According to hybrid DFT (HSE06), a nanosheet of ReOF2 (No. 12) (2 layers) has a calculated VBM–CBM gap of 0.00 eV. At the r2SCAN+rVV10 level, the MgV5Ru6(001) surface (No. 71) (12.6 Å film) shows a calculated VBM–CBM gap of 0.00 eV. At the hybrid DFT (HSE06) level, the Au5Al(10-10) surface (No. 189) (8.6 Å film) shows a calculated VBM–CBM gap of 0.00 eV. At the hybrid DFT (HSE06) level, WInO4 (No. 164) shows a calculated VBM–CBM gap of 5.21 eV. According to hybrid DFT (HSE06), Rh2PdPtO4 (No. 10) has a calculated VBM–CBM gap of 0.00 eV. At the hybrid DFT (HSE06) level, the (110) surface of WIrCo2 (Cmcm) (9.1 Å film) shows a calculated VBM–CBM gap of 0.00 eV. At the HISS level, the (010) surface of Bi3AsSe2 (C2/c) (20.7 Å film) shows a calculated VBM–CBM gap of 0.00 eV. According to hybrid DFT (HSE06), a film, in (110) orientation, of ScAu (about 14 Å thick) has a calculated VBM–CBM gap of 0.00 eV. According to HISS, the Li2Cu2TiS4(001) surface (No. 121) (11.2 Å film) has a calculated VBM–CBM gap of 3.12 eV. At the MGGAC level, the Bi2SbTe(11-20) surface (No. 166) (11.5 Å film) shows a calculated VBM–CBM gap of 0.00 eV. According to v2-sregTM, the (10-10) surface of Co2AlSi2 (P-3m1) (6.7 Å film) has a calculated VBM–CBM gap of 0.00 eV. According to HSE12, the LaRu2GeSi(100) surface (No. 107) (4.2 Å film) has a calculated VBM–CBM gap of 0.00 eV. According to hybrid DFT (HSE06), the Al2SiTe(110) surface (No. 122) (14.7 Å film) has a calculated VBM–CBM gap of 1.04 eV. Experimentally, YScO3 (phase not stated) has a band gap of 5.8 eV (film, co-sputtered on Ge). According to hybrid DFT (HSE06), the (001) surface of YScO3 (Pnma) (10.8 Å film) has a calculated VBM–CBM gap of 4.86 eV. At the DFT-PBEsol level, RuAl3 (No. 136) (remark: doubtful: the gap is so narrow that the bands may be crossed or inverted) shows a calculated VBM–CBM gap of 0.05 eV. According to hybrid DFT (HSE06), Ag3TeSe3Cl (R3m) has a calculated VBM–CBM gap of 1.94 eV. At the HSE06+D3 level, CoC4N2H8O4 (No. 12) (remark: doubtful: two programs disagree under rVV10) shows a calculated VBM–CBM gap of 3.72 eV. At the rMS-RPBEl level, LaYGa2Al2 (P-3m1) shows a calculated VBM–CBM gap of 0.00 eV. At the hybrid DFT (HSE06) level, the Mg3MnO4(100) surface (No. 139) (8.5 Å film) (remark: not the ground state) shows a calculated VBM–CBM gap of 1.86 eV. At the HISS level, the YGeS(100) surface (No. 139) (5.6 Å film) shows a calculated VBM–CBM gap of 0.00 eV. According to DFT (LDA), the SrIn5(10-10) surface (No. 191) (13.4 Å film) has a calculated VBM–CBM gap of 0.00 eV. According to hybrid DFT (HSE06), a film, in (100) orientation, of Fe5Pt5Pd2 (about 12 Å thick (on the ordered crystal's own axes)) has a calculated VBM–CBM gap of 0.00 eV. Experiment gives bulk FeTe2 (Pnnm) a band gap of 0.92 eV (thermal gap). According to PBEsol+DMFT, the pyrite-type FeTe2(001) surface (6.2 Å film) has a calculated VBM–CBM gap of 0.00 eV. At the SCAN+rVV10 level, the Ta2MoN3(11-20) surface (No. 187) (8.7 Å film) shows a calculated VBM–CBM gap of 0.00 eV.